Simulation summary

AM05 gives HfTiSn2S8 [C2/m] a calculated gap between filled and empty levels of 0.053 eV.
r2SCAN+D3(BJ)-ATM gives Zn3Hg3S4Se2 [P1] a formation energy of -0.59 eV/atom.
r2SCAN0 gives Mo substituting for Ta in Li2TaSbO6 [R3] (1 in 4) a calculated gap between filled and empty levels of 0.000 eV, a net spin moment of the cell of 1 μB and a largest spin moment on one atom of 0.872 μB.
hybrid DFT (HSE06) gives the PbSnSTe(11$\bar{2}$0) surface [R3m] (8.8 Å film) a calculated smallest direct gap of 1.596 eV.
DFT-LDA gives Ba2SnAs2 [Cmc21] (remark: doubtful: it includes the strain energy of another functional's geometry) a formation energy of -0.91 eV/atom.
DFT (r2SCAN) gives a nanosheet of Sb$_2$S$_3$ [C2/m] (1 layer) an ionization energy of 6.28 eV.
PET-OMAD-S (machine-learned potential) predicts that Nb$_{\mathrm{V}}$ in VCoSi [I$\bar{4}$m2] (under -1% of biaxial strain in the (001) plane (on the ordered crystal's own axes), 1 in 8) has a substitution energy of 0.01 eV.
PET-MAD-S 1.6 (machine-learned potential) predicts that In$_3$Ga$_3$Al$_2$N$_8$ [Cm] has a formation energy of -0.63 eV/atom.